beta-Si3N4 (P63/m), Cd on Si's site, charge -2 by r²SCAN -> smallest eigenvalue of the on-site force-constant matrix of Cd 14.6 eV/Å², on-site IFC of Cd (intermediate axis) 17.2 eV/Å², maximum principal value of the onsite force-constant tensor Φ_ii of the cadmium atom 22.0 eV/Å²